Computed values

TaWSe<sub>4</sub> in C2/m, 2D sheet, 1 ML | DFT-PBE | vacuum work function: 5.25 eV